Computed values

Formula, Symmetry, Case, Method, Remark, Result
Ti₂AlN, P6₃/mmc, In at the Ti position, PBEsol on r²SCAN geometries, not checked against measurements, "defect formation energy of dissolved In, chemical potentials fixed by bulk In and bulk Ti 3.71 eV"
amorphous oxide of In and Zn in the atomic ratio 1:3, -, "O atom (bonded to 1 In and 3 Zn; 3.16 Å from the defect) at an O vacancy (charge 0; the missing O was bonded to 1 In and 3 Zn; nearest metals Zn at 1.6 Å, Zn at 1.8 Å, Zn at 1.8 Å, In at 2.6 Å and Zn at 3.1 Å)", DFT-r2SCAN, not checked against measurements; a learned potential made the glass; with the core hole its sign may differ, "initial-state O 1s core-level shift (CLS) from the mean O binding energy in the defect-free film -0.21 eV; O 1s BE shift (initial state only, same atom, defective minus pristine) 0.11 eV"
AlH3(N(CH3)3) adsorbed on Pt(111), -, -, rev-vdW-DF2, this method missed its lab check on binding energies, free energy of adsorption with harmonic vibrational contributions at 200 °C and 10 Pa 0.61 eV; free energy of adsorption with harmonic vibrational contributions at 300 °C and 10 Pa 0.84 eV; free energy of adsorption with harmonic vibrational contributions at 400 °C and 10 Pa 1.07 eV
amorphous HfO2 on amorphous InGaZnO4, -, "O atom (bonded to 1 Ga at 1.82 Å, 1 Hf at 2.01 Å and 1 In at 2.19 Å; 2.2 Å from the defect's centre; 0.9 Å into the amorphous InGaZnO4 from the interface) at an O vacancy (charge 0; 0.9 Å into the amorphous InGaZnO4 from the interface) in a stack", PBEsol ΔSCF on HSE06 geometries, atoms' shifts narrowly missed their lab check; one small model of the interface, O 1s binding energy shift with respect to the same atom without the defect -0.30 eV; initial-state contribution to the O 1s core-level shift relative to the same atom without the defect -0.20 eV; final-state (screening) contribution to the O 1s binding energy shift relative to the same atom in the defect-free structure -0.10 eV
GaN, -, "O at the N position adjacent to an interstitial F atom, charge 0, Cs symmetry, local vibrational mode: the highest of 5, mostly of atoms other than the defect's O and F", DFT-r2SCAN, may lie within the host's longitudinal optical band, "ν_harm 785 1/cm; harmonic vibrational frequency (72-site supercell, single k-point) 786 1/cm"
"(Ca, Si) co-doped layered hexagonal Al₀.₇₅Sc₀.₂₅N with 2.08% Ca and 2.08% Si on the cation sites, layers held flat", -, "stress-free, one quasi-random Al34Sc12SiCaN48 cell", DFT-PBEsol, the same calculation in HSE06 missed its lab check, computed band-gap energy (counting any defect levels) 1.87 eV
the reaction SiH2Cl2* → SiHCl2* + H* on Si-terminated CoSi2(111) precovered with 1.3 iPr-amd per nm², -, "1.49 nm² cell, iPr-amd: N,N'-diisopropylacetamidinate", rev-vdW-DF2, not checked against measurements, "energy change of the surface reaction, each species adsorbed on its own -1.13 eV"
Cl* on Rh(110), -, "1.6 Cl atoms/nm², most stable site", rev-vdW-DF2, -, height of Cl relative to the top atomic plane of the clean surface 1.98 angstrom; shortest Cl–Rh distance 2.36 angstrom; Cl Bader charge -0.40 e
Si₅₂N₅₆H₁₆ model of Si-rich a-SiN:H with 13% hydrogen content, -, "reaction Si-N + HBr → Si-Br + H-N of one molecule with one Si-N bond, lowest found in a search over such bonds", r²SCAN on r²SCAN+rVV10 geometries, "barely checked against measurements; the glass is a bond-switching model; probably about 0.2 eV too low, to judge by coupled cluster on molecules; the molecule may have easier ways to react; the attacked bond doesn't fully break", reaction barrier measured from the free molecule and the empty glass 0.10 eV
"hydroxylated α-Al2O3(0001), with 15.3 bridging OH per nm²", -, "reaction O-H* + ZrI4 → O-ZrI3* + HI (first ligand exchange), 1.37 nm² cell", r²SCAN+rVV10, -, vacuum-aligned highest occupied eigenvalue of the initial slab -5.57 eV; lowest unoccupied eigenvalue of the slab prior to the step (E_vac = 0) -0.60 eV; change in outward dipole moment per cell from the initial surface to the transition state -1.42 e Å
cubic ZnS, -, "Al at the Zn position adjacent to Na at the Zn position, charge 0, Cs symmetry, local vibrational mode: the 3rd highest of 5 found about its light atoms", DFT-r2SCAN, "the defect has a further local mode, which wasn't calculated", fractional contribution of the defect's aluminum atom to the kinetic energy of the mode 0.57; proportion of the vibrational mode's kinetic energy carried by an S neighbour 2.29 Å away from the Al of the defect (greater share of 2 such neighbours) 0.18; fractional contribution to the mode's kinetic energy from the smaller contributor of 2 sulfur atoms 2.29 Å from the defect's aluminum 0.18; tilt of the defect Al atom's oscillation direction away from ⟨110⟩ 0 degrees
InAlP2, P-4m2, As on In's site, r²SCAN with HSE06 band edges, a charge may not be stable, lowest stable charge state -2 e